r2SCAN run on amorphous InGaZnO4, interstitial H (charge -1; with two electrons trapped on metals) (remark: not checked against measurements; a learned potential made the glass; without the cell's charged background, about 0.2 eV higher per unit of positive charge; with the core hole its sign may differ; some sites may ionize in a larger cell; some sites aren't minima in HSE06; most sites include a lasting rearrangement of the glass; most sites are probably less stable than at charge +1) finished: initial-state O 1s binding-energy shift (averaged over the O other than a hydroxyl's within 4 Å of the defect, relative to the same atoms without it, mean over 63 sites) = -0.06 eV, initial-state O 1s binding-energy shift (averaged over the O other than a hydroxyl's within 4 Å of the defect, relative to the same atoms without it, lowest of 63 sites) = -0.40 eV, initial-state O 1s binding-energy shift (averaged over the O other than a hydroxyl's within 4 Å of the defect, relative to the same atoms without it, highest of 63 sites) = 0.31 eV